Simulation summary

| Crystal | Space group | System | Theory | Remark | Result |
|---|---|---|---|---|---|
| Mn2Ni4Zn3(1 0 0) surface | C2/m, monoclinic | 11.2 Å thick film | LDA | doubtful: it includes the strain energy of another functional's geometry | surface formation energy 2.79 J/m2 |
| Co4PtNi4 | I4/mmm, tetragonal | - | PET-OMat-S (machine-learned potential) | - | E_form -0.05 eV atom⁻¹ |
| ordered Al0.5Ga0.5P0.5As0.5 | I-4m2, tetragonal | - | GGA-PBEsol | - | atomic volume 17.4 Å^3/atom |
| ordered Cd0.2Zn0.8Se0.6Te0.4(0 1 0) surface | Imm2, orthorhombic | 6.3 Å thick film | vdW-DF-C09 | - | ionisation energy 5.14 eV |
| V3SiC(0 0 1) surface | Pnma, orthorhombic | 16.7 Å thick film | rev-vdW-DF2 | doubtful: it includes the strain energy of another functional's geometry | surface formation energy 3.00 J/m2 |
| Ag2Cu2Pd | Amm2 | - | r²SCAN | - | mean nearest-neighbour (NN) distance of palladium for a coordination number of 12 2.745 Å |
| Ba3Pt3Ga | P-1 | La substituting for Ba (next to 2 Ga and 6 Pt), 1 in 12 | r²SCAN | - | lattice constant a 4.438 Å; b lattice parameter 6.359 Å; c 15.04 Å; average of the 8 shortest interatomic distances from the doping site 3.247 Å; ΔV_atom/V_atom -1.096 % |
| Tl2ZnF4 | I4/mmm | (001) surface, 13.8 Å film | HLE16 | - | electron affinity 1.79 eV |
| MoIr3 | P63/mmc, hexagonal | Ni_Ir, site fraction 1/18 | r²SCAN | - | ΔE_sub 0.58 eV |
| RbPdF6 | R-3m | - | PBEsol+DMFT | - | long-time d-shell moment in the paramagnet (maximum over sites) 0.745 μB; maximum short-time (τ = 0) d-shell moment 1.389 μB |
| Ti2VO5 | C2/c, monoclinic | v_O⁰ (next to 2 Ti and 1 V), supercell size: 32 atoms | HSE | - | computed largest energy gap near the Fermi level 0.643 eV; computed gap between the highest occupied and lowest unoccupied levels 0.643 eV; total magnetic moment per cell 12 μB; maximum local spin moment 2.438 μB |
| Sr4PBiO | I4mm, tetragonal | Sn_Bi, site fraction 1/5 | HSE | doubtful: it includes the strain energy of another functional's geometry | ΔE_sub 1.89 eV |
| NaYP2O7 (sodium yttrium pyrophosphate) | P21, monoclinic | Si_P (site 1 of 2), site fraction 1/8 | B3LYP | - | computed largest energy gap near the Fermi level 5.084 eV; computed gap between the highest occupied and lowest unoccupied levels 2.188 eV; total magnetic moment per cell 1 μB; maximum local spin moment 0.433 μB |
| Ge2Te3 | - | Al substituting for Ge (4-fold site) in a sheet, 25% Al | rSCAN | - | work function 5.15 eV |
| ordered W0.5Mo0.5Te2 | Cmm2, orthorhombic | two-dimensional crystal, 2-layer slab | r2SCAN+rVV10 | - | ionisation energy 4.98 eV |
| Ti2AlC | R-3m, rhombohedral | V_Ti⁰, 28-atom supercell, referenced to the pure elements | LDA | doubtful: it includes the strain energy of another functional's geometry | defect formation energy 5.34 eV |
| Sr2CdO3 | Imm2, orthorhombic | Cd_i⁰, supercell size: 30 atoms | HSE | - | computed largest energy gap near the Fermi level 1.407 eV; computed gap between the highest occupied and lowest unoccupied levels 1.407 eV |
| Sc2AgGa(1 1 0) surface | P4/mmm, tetragonal | 9.3 Å thick film | r2SCAN+SOC | - | surface formation energy 1.28 J/m2 |
| Pd2AuCuSn4 | P-3m1 | (11-20) surface, 10.3 Å film | HSE | - | computed Eg 0.00 eV |
| ordered In0.5Al0.5P0.75As0.25 | P3m1, trigonal | Sn_Al (next to 1 As and 3 P), site fraction 1/8 | GGA-PBEsol | doubtful: the moment doesn't fit the electron count, so bands are partly filled on this k-mesh | total magnetic moment per cell 0.556 μB; maximum local spin moment 0.085 μB |
| Zr6NiSi5 | Amm2 | middle pair | LDA | - | D(E) averaged from about 0.4 eV below to about 0.4 eV above EF 0.587 states/eV per atom |
| TaSnSe4 | C2/m, monoclinic | two-dimensional crystal, 3-layer slab | vdW-DF-C09 | doubtful | work function 5.44 eV |
| Hf4Rh3Zn(1 0 0) surface | I4/mmm, tetragonal | 6.9 Å thick film | HSE | - | computed Eg 0.00 eV |
| RbBrF6 (rubidium hexafluorobromate) | R-3m, rhombohedral | - | PET-MAD-S 1.6 (machine-learned potential) | - | atomic volume 16.4 Å^3/atom |
| RhPt2Al4 | R-3m | (0001) surface, 13.7 Å film | GGA-PBEsol | doubtful | work function 4.22 eV |
| SrHF (strontium hydride fluoride) | P4/nmm, tetragonal | (1 0 1) surface, 13.3 Å thick film | PET-MAD-S 1.6 (machine-learned potential) | - | surface formation energy 0.42 J/m2 |
| ZrS2 (zirconium disulfide) | P21/m, monoclinic | (1 0 0) surface, 14.4 Å thick film | HISS | doubtful: it includes the strain energy of another functional's geometry | surface formation energy 0.22 J/m2 |
| Sc3Pd2Al3Si | P31m, trigonal | V_Sc⁰, supercell size: 54 atoms | r²SCAN | - | D(E) averaged from about 0.4 eV below to about 0.4 eV above EF 0.425 states/eV per atom |
| Sn2Si5C | Pm, monoclinic | As_C, site fraction 1/4 | TM | - | D(E) averaged from about 0.4 eV below to about 0.4 eV above EF 0.204 states/eV per atom |
| Hf2Nb2TiC5 | R3m | - | r2SCAN-L | - | D(E) averaged from about 0.4 eV below to about 0.4 eV above EF 0.287 states/eV per atom |
| TaMoWReSe8 | Pmm2 | - | r2SCAN+D3(BJ) | - | E_form -0.63 eV atom⁻¹ |
| V2MoSe6 | C2/m, monoclinic | two-dimensional crystal, 2-layer slab | HISS | doubtful | D(E) averaged from about 0.2 eV below to about 0.2 eV above EF 0.122 states/eV per atom |